compound & symmetry & system & functional & WF [eV] \\
\hline
Hf2ZrNbS8 & Pm & 2D sheet, 1-layer-thick film & r2SCAN+rVV10+SOC & 5.52 \\
BaAu2GaAl & P4/nmm & (100)-oriented surface, 9.2 Å thick & PBEsol & 3.57 \\
L12 AgCu3 & Pm-3m & (111)-oriented surface, 6.4 Å thick & r2SCAN+rVV10 & 4.84 \\
Ta4C2SbAs & P-6m2 & (11-20)-oriented surface, 8.3 Å thick & HSE06 & 4.32 \\